| Formula | Space group | Case | Functional | Result |
|---|---|---|---|---|
| wurtzite boron arsenide | P6$_{3}$mc, hexagonal | -4.5% uniaxial strain along [0001] | GFN1-xTB (tight binding) | energy relative to the unstrained cell 36.36 meV/atom; uniaxial stress, positive in tension -20.55 GPa |
| orthorhombic calcium lead hafnium oxide CaPbHf$_{2}$O$_{6}$ | Imm2, orthorhombic | +3% biaxial strain in the (100) plane | SevenNet-0 (machine-learned potential) | energy relative to the unstrained cell 21.99 meV/atom; mean in-plane stress, positive in tension 8.265 GPa |
| monoclinic Ag2 O4 Si1 Zn1 | Pc, monoclinic | +3% biaxial strain in the (001) plane, other dimensions held | r2SCAN meta-GGA | energy relative to the unstrained cell 16.04 meV/atom; mean in-plane stress, positive in tension 6.215 GPa |
| tetragonal strontium cadmium bismuth fluoride SrCdBiF | P4/nmm, tetragonal | -1% uniaxial strain along [110] | PET-OMat-S (machine-learned potential) | energy relative to the unstrained cell 0.257 meV/atom; uniaxial stress, positive in tension -0.325 GPa |
| FrKI2 | R-3m | +3% biaxial strain in the (0001) plane | BEEF-vdW | energy relative to the unstrained cell 3.565 meV/atom; mean in-plane stress, positive in tension 0.340 GPa |
| orthorhombic scandium aluminum nitride Sc$_{2}$AlN$_{3}$ | Immm, orthorhombic | -1.5% uniaxial strain along [001], other dimensions held | DFT (PBEsol) | energy relative to the unstrained cell 3.673 meV/atom; uniaxial stress, positive in tension -7.403 GPa |
| monoclinic intermetallic Au$_{2}$AgNiIn$_{2}$ | C2, monoclinic | +3% biaxial strain in the (010) plane, other dimensions held | PET-OMat-S (machine-learned potential) | energy relative to the unstrained cell 17.76 meV/atom; mean in-plane stress, positive in tension 4.555 GPa |
| monoclinic Ag2 Cd1 Ge1 Se3 Te1 | Cm, monoclinic | +1.6% biaxial strain in the (010) plane, other dimensions held | DFT-LDA | energy relative to the unstrained cell 5.231 meV/atom; mean in-plane stress, positive in tension 1.982 GPa |
| wurtzite CdTe | P63mc | +1% uniaxial strain along [0001], other dimensions held | DFT-LDA | energy relative to the unstrained cell 0.196 meV/atom; uniaxial stress, positive in tension 0.782 GPa |
| trigonal As1 Ga4 P2 Sb1 | P3m1, trigonal | -1% uniaxial strain along [1-100] | PET-OMat-S (machine-learned potential) | energy relative to the unstrained cell 0.672 meV/atom; uniaxial stress, positive in tension -0.898 GPa |
| rhombohedral Ga1 In3 S2 Se2 | R3m, rhombohedral | +1% biaxial strain in the (0001) plane | PBEsol+D3 | energy relative to the unstrained cell 1.429 meV/atom; mean in-plane stress, positive in tension 0.878 GPa |
| SiO2 | C2221 | +3.6% shear strain between [100] and [010] | Vashishta (force field) | energy relative to the unstrained cell 1.040 meV/atom; shear stress 0.673 GPa |
| BN | F-43m | +2.4% uniaxial strain along [001] | PET-OMAD-S (machine-learned potential) | energy relative to the unstrained cell 6.698 meV/atom; uniaxial stress, positive in tension 15.46 GPa |
| rhombohedral As1 Br1 Sr2 | R$\bar{3}$m, rhombohedral | +3.6% biaxial strain in the (0001) plane | DFT (PBEsol) | energy relative to the unstrained cell 15.49 meV/atom; mean in-plane stress, positive in tension 2.077 GPa |
| trigonal intermetallic Ni$_{2}$In$_{3}$ | P$\bar{3}$m1, trigonal | +1.6% uniaxial strain along [11-20], other dimensions held | MACE-MPA-0 (machine-learned potential) | energy relative to the unstrained cell 1.962 meV/atom; uniaxial stress, positive in tension 2.112 GPa |
| orthorhombic intermetallic Cs$_{4}$Cu$_{3}$Ag | Pmm2, orthorhombic | +2% biaxial strain in the (001) plane, other dimensions held | r2SCAN+D3(BJ)-ATM | energy relative to the unstrained cell 2.964 meV/atom; mean in-plane stress, positive in tension 0.595 GPa |
| PNO | Cc | +1.5% biaxial strain in the (001) plane | DFT (PBEsol) | energy relative to the unstrained cell 0.942 meV/atom; mean in-plane stress, positive in tension 1.085 GPa |
| triclinic As4 O1 S3 | P1, triclinic | +3% biaxial strain in the (001) plane | DFT-LDA | energy relative to the unstrained cell 9.399 meV/atom; mean in-plane stress, positive in tension 2.382 GPa |
| GaAl3N4 | P-4m2 | +1% biaxial strain in the (100) plane | r2SCAN meta-GGA | energy relative to the unstrained cell 2.952 meV/atom; mean in-plane stress, positive in tension 4.577 GPa |
| KCuCl2 | R-3m | -1% biaxial strain in the (0001) plane | DFT (PBEsol) | energy relative to the unstrained cell 0.353 meV/atom; mean in-plane stress, positive in tension -0.100 GPa |
| rhombohedral As1 I6 Li2 Tl1 | R$\bar{3}$, rhombohedral | +2% uniaxial strain along [0001] | optB88-vdW | energy relative to the unstrained cell 0.516 meV/atom; uniaxial stress, positive in tension 0.219 GPa |
| orthorhombic tungsten tin oxide WSnO$_{4}$ | Pnna, orthorhombic | +2.25% biaxial strain in the (100) plane | DFT (PBEsol) | energy relative to the unstrained cell 7.239 meV/atom; mean in-plane stress, positive in tension 3.627 GPa |
| BaSrPb4Te6 | C2/m | -1.2% uniaxial strain along [010] | DFT (PBEsol) | energy relative to the unstrained cell 0.639 meV/atom; uniaxial stress, positive in tension -0.479 GPa |
| Hf2CN4 | P-3m1 | +2% uniaxial strain along [0001] | DFT (PBEsol) | energy relative to the unstrained cell 3.952 meV/atom; uniaxial stress, positive in tension 5.382 GPa |
| tetragonal ordered PbSe$_{0.5}$Te$_{0.5}$ | P4/nmm, tetragonal | +0.8% biaxial strain in the (001) plane | r2SCAN+rVV10 | energy relative to the unstrained cell 1.690 meV/atom; mean in-plane stress, positive in tension 1.044 GPa |
| M'-yttrium tantalate | P2/c, monoclinic | +1% biaxial strain in the (100) plane | CHGNet 0.3.0 (machine-learned potential) | energy relative to the unstrained cell 1.414 meV/atom; mean in-plane stress, positive in tension 1.882 GPa |
| tetragonal Cd1 N2 Si1 | I$\bar{4}$2d, tetragonal | +2.4% biaxial strain in the (001) plane, other dimensions held | SOGGA | energy relative to the unstrained cell 16.67 meV/atom; mean in-plane stress, positive in tension 9.189 GPa |
| wurtzite cadmium selenide | - | +0.75% uniaxial strain along [11-20] | DFT (PBEsol) | energy relative to the unstrained cell 0.208 meV/atom; uniaxial stress, positive in tension 0.316 GPa |
| tetragonal ordered Sc$_{0.5}$In$_{0.5}$N | P$\bar{4}$m2, tetragonal | +0.75% uniaxial strain along [001] | r2SCAN meta-GGA | energy relative to the unstrained cell 0.178 meV/atom; uniaxial stress, positive in tension 0.576 GPa |
| cubic mercuric telluride (HgTe) | F$\bar{4}$3m, cubic | -1.5% biaxial strain in the (001) plane | HSE06 hybrid DFT | energy relative to the unstrained cell 1.984 meV/atom; mean in-plane stress, positive in tension -0.646 GPa |
| rhombohedral Cd3 Mg2 Se3 Te2 | R3m, rhombohedral | -3.6% uniaxial strain along [0001], other dimensions held | r2SCAN meta-GGA | energy relative to the unstrained cell 9.305 meV/atom; uniaxial stress, positive in tension -2.745 GPa |
| orthorhombic Cd1 Mg2 O8 Pt2 Zn1 | Imm2, orthorhombic | -1% uniaxial strain along [010] | r2SCAN meta-GGA | energy relative to the unstrained cell 0.802 meV/atom; uniaxial stress, positive in tension -2.198 GPa |